Zr3Al2O [P4132]
functional: SevenNet-0 (machine-learned potential)
longitudinal sound velocity vl (polycrystalline): 6.313 km s⁻¹
shear sound speed (polycrystalline): 3.061 km s⁻¹
θD from the mean sound velocity: 399.9 K